Computed values

According to r2SCAN, a (11-2)-oriented surface of V7W2Mo2 [C2/m] has a work function Φ of 3.9 eV.
According to r2SCAN+U, Ba2Cu2VF12 [P-1] (remark: the magnetic order is undecided) has a largest atomic magnetic moment of 0.79 Bohr magnetons, a μ_0M_s of 0.00 T and an energy by which FM order is favored over the best competing order of -6 meV per magnetic atom.
According to r2SCAN+U, ZnCoFe4O8 [F-43m] has a cell volume per atom of 11 Å^3/atom.
According to r2SCAN+rVV10, ZrNbSe4 [P2/m] has an average voltage vs. Li down to 0.05 V of 1.16 V, a Li storage capacity down to 0.05 V of 429 mAh/g and a volumetric change when discharged against lithium to a 0.05 V cut-off of 79 %.
At the HSE06 level, BaMgFe4O7 [Cc] shows a largest atomic magnetic moment of 3.73 Bohr magnetons, a μ_0M_s of 0.56 T and an energy by which FM order is favored over the best competing order of -94 meV per magnetic atom.
At the HSE06 level, GeMoO4 [I41md] shows a calculated bandgap energy of 0.5 eV.
At the PBE0 level, Magnéli phase V5O9 [P-1] shows a calculated Eg^dir of 2.35 eV, a ρ_calc of 4.67 g/cm^3 and an energy above the convex hull of competing phases of 7 meV/atom. Measurements on it find a band gap of 0.2 eV.
According to r2SCAN, PtCrO4 [I41md] has a G of 97 GPa and a Young modulus of 259 GPa.
According to r2SCAN, the (010) surface of KCuHfS3 [Cmcm] has a VBM depth below vacuum of 2.0 eV.
According to HSE06, CuInTeS [I212121] has a calculated Eg^dir of 0.81 eV and a calculated band gap with SOC of 0.68 eV.
At the HSE06 level, ordered Mg0.125Zn0.875Se [F-43m] shows a cell volume per atom of 24 Å^3/atom.
According to r2SCAN, the (011) surface of β-Al2TiO5 [Cmcm] has a VBM depth below vacuum of 7.2 eV.